DFT results

With BEEF-vdW, we obtain for orthorhombic CsRb$_3$Ni$_2$O$_4$ (space group Amm2) a calculated band gap of 1.10 eV.

Calculations on monoclinic GeSi$_3$ (space group P2/m) with r2SCAN meta-GGA yield a calculated smallest direct gap of 0.821 eV.

With rVV10, we obtain for monoclinic H$_4$SnAs$_2$F$_2$ (space group C2/m) a lowest optical phonon at the zone centre (negative if imaginary) of -113.3 cm⁻¹.

With HSE06 hybrid DFT, we obtain for monoclinic CsRbPb$_2$STe$_2$ (space group Cm) a calculated band gap of 1.36 eV.

With DFT (PBEsol), we obtain for orthorhombic CsLi$_2$Sb (space group Pmmn) a bulk modulus of 17 GPa.

Calculations on D022 MoNi$_3$ with DFT-LDA yield a calculated band gap of 0.00 eV.

Calculations on hexagonal Rb$_2$Ag$_2$SeTe (space group P$\bar{6}$m2) with DFT-LDA yield a volume of 29.2 Å³ per atom.

Calculations on tetragonal RbKSn$_2$Sb$_2$ (space group P4mm) with MACE-MPA-0 (machine-learned potential) (remark: without LO-TO splitting) yield a highest zone-center phonon frequency of 98 cm⁻¹.